Computed values

ordered MnI$_{0.5}$Br$_{0.5}$Cl [R3m, rhombohedral] was studied in r2SCAN+U+rVV10, where its magnetic moment per atom equals 0.0 Bohr magnetons per atom.